{"formula": "PbBr₂(001) deposited on RbLaO₂(10-14)", "xc": "r2SCAN+rVV10 with HSE06 band edges", "remark": "this method missed its lab check", "barrier height for electrons going from the substrate to the film [eV]": -1.89}
{"formula": "IrAg₂Zn₈", "sg": "Immm", "xc": "r2SCAN", "Vzz(Ir) [×10²¹ V/m²]": -5.98, "Ir quadrupolar asymmetry parameter ηQ": 0.43, "magnitude of the Ir quadrupole coupling constant [MHz]": 118, "highest Ir NQR frequency [MHz]": 60.8}
{"formula": "BiAuOTe", "sg": "P4/nmm", "case": "197Au Mössbauer spectrum", "xc": "r2SCAN", "electric quadrupole splitting at the gold nucleus [mm/s]": 0.21, "Vzz(Au) [×10²¹ V/m²]": 2.01, "Au quadrupolar asymmetry parameter ηQ": 0.00}
{"formula": "Ti2AlC on H-terminated diamond(001)", "xc": "r2SCAN", "γ_int [J m-2]": 1.62}